Q: What does GGA-PBEsol give for the (0001) surface of ScPd2In2 (P-3m1) (10.9 Å film)?
A: The density of states within about 0.2 eV of the Fermi level is 0.343 states/eV per atom.